Simulation summary

Within DFT-PBE, SiO2 (space group P6222) (-2% uniaxial strain along [11-20]) is found to have a lattice constant c of 5.645 Å, a density of 2.389 g/cm³, a mean distance to the nearest neighbour of 1.620 Å, a shortest distance from Si to its first shell of neighbours of 1.618 Å, a longest distance from Si to its first shell of neighbours of 1.622 Å and a mean transverse strain of 0.641 %. Measurements on unstrained SiO2 (β-quartz, P6222) find a = 5.01, c = 5.47 Å (high-temperature phase) and a density of 2.53 g/cm³. Within MACE-MPA-0+D3(BJ) (machine-learned potential), La5LuO9 (space group P3m1) is found to have a volume of 15.5 Å³/atom. A sheet of GaTe (biaxial strain ε∥ = +3%) was studied in DFT-PBE, where its electron affinity equals 4.21 eV. Within r2SCAN+D4, Sb2AlP2As (space group P3m1) is found to have a volume of 28.9 Å³/atom. tetragonal Be3MgO4 (space group I-42m) was studied in r2SCAN+rVV10, where its calculated smallest direct gap equals 6.679 eV. Within HSE06@PBE, trigonal ordered Cd0.5Zn0.5Te (space group P3m1) (uniaxially strained by -2% along [11-20]) is found to have a calculated band gap of 1.29 eV. Within PBE+D3(BJ), trigonal W3VS7Se (space group P3m1) is found to have a density of states within about 0.4 eV of the Fermi level of 0.180 states/eV per atom, a spin polarisation near the Fermi level of -21.95 % and a largest spin moment on one atom of 0.667 μB. Within DFT-PBEsol, orthorhombic VNbO4 (space group Cmmm) is found to have a density of states within about 0.2 eV of the Fermi level of 0.564 states/eV per atom, a spin polarisation near the Fermi level of 82.53 % and a largest spin moment on one atom of 1.482 μB.